Calculations on a sheet of Zr2SSe2Te (+1% biaxial strain in its plane) with WC yield an E_vac − E_F of 5.10 eV.
With GFN1-xTB (tight binding), we obtain for ZrTi3O8 in Cm (remark: doubtful) a direction-averaged hole mass m_h (harmonic mean) of 3.983 m_0.
With GFN1-xTB (tight binding), we obtain for SnSi6C7 in R3m (+2% biaxial strain in the (11-20) plane) a calculated direct band gap of 2.475 eV.
With PET-MAD-S 1.6 (machine-learned potential), we obtain for GeN4Pb2Zr in #8 ((100)-plane biaxial strain: -3%, cell clamped out of plane) a strain energy of 19.41 meV atom⁻¹ and an average of the two in-plane principal stresses (tension taken as positive) of -6.752 GPa.
Calculations on Hg4SSeTe2 in #160 with DFT (PBEsol) yield a density ρ of 7.865 g/cc, an average distance from each atom to its closest neighbor of 2.673 Å, a lattice constant a of 4.433 Å, a lattice constant c of 43.49 Å and a mean distance between the mercury site and the 4 closest atoms of 2.720 Å.
With PET-OMAD-S (machine-learned potential), we obtain for MoNb2Si8W in #35 a Voigt–Reuss–Hill shear modulus of 132.7 GPa, a VRH Young's modulus of 320.2 GPa, a Poisson's ratio (Voigt–Reuss–Hill average) of 0.206, a v_L (polycrystal) of 7.214 km s⁻¹, a polycrystalline transverse sound velocity of 4.389 km s⁻¹ and a θ_D from the mean sound velocity of 600.9 K.
Calculations on rhombohedral antimony in #166 with DFT (PBE) (remark: doubtful: the k-mesh, or the interpolation on it, may be too coarse) yield a density of states N(E) averaged over approximately E_F ± 0.2 eV of 0.063 states/eV per atom, an intraband plasma frequency ω_p (isotropic average) of 2.022 eV, an unscreened plasma energy in the basal plane of 2.046 eV, an intraband plasma frequency ω_p (E ∥ c) of 1.972 eV, a bulk resistivity × MFP, directional mean of 98.86 10⁻¹⁶ Ω m² and a resistivity–mean free path product in the basal plane of 100.2 10⁻¹⁶ Ω m².
With r2SCAN meta-GGA, we obtain for AuCsSe in #63 (biaxially strained by +1.5% in the (001) plane) a softest optical mode frequency at q = 0 (negative if unstable) of 11.76 cm⁻¹.
Calculations on C5Hf6 in #12 (biaxially strained by +1.6% in the (001) plane) with PET-MAD-S 1.6 (machine-learned potential) yield a strain energy of 8.629 meV atom⁻¹ and an average of the two in-plane principal stresses (tension taken as positive) of 6.211 GPa.
With PET-OMat-S (machine-learned potential), we obtain for As2In6PSb3 in #156 a cell volume per atom of 32.5 A^3/atom.
With PET-OMAD-S (machine-learned potential), we obtain for Cd5PbSe6 in #164 a softest optical mode frequency at q = 0 (negative if unstable) of 28.70 cm⁻¹.
Calculations on AuCuSn2 in #44 with DFT (PBE) yield a lattice constant a of 4.348 Å, a cell length b of 10.69 Å, a lattice constant c of 7.438 Å, a density ρ of 9.563 g/cc, an average distance from each atom to its closest neighbor of 2.690 Å and a d_min(Au–first shell) of 2.672 Å.